DFT results

r2SCAN meta-GGA run on Ba2MnPt4Sn3 (space group P-4m2) finished: size of the spin moment per manganese atom with spin-orbit interaction included = 4.21 Bohr magnetons
r2SCAN meta-GGA run on CaYZn2 (space group P4/mmm) finished: Ca 3d PDOS at EF (states/eV/Ca atom) = 0.33, Y 4d PDOS at EF (states/eV/Y atom) = 0.76, Zn 3d PDOS at EF (states/eV/Zn atom) = 0.006